Simulation summary

Formula; System; Theory; Remark; Energy change of reaction from isolated reactants to adsorbed products [eV]
Si(100)-(2×1), with one Cl on each dimer atom; reaction SnCl4 → SnCl3* + Cl* (opening one of the surface's Si-Si bonds), 1.18 nm² cell; HSE06-D3(BJ)//r2SCAN+rVV10; not checked against measurements; 0.99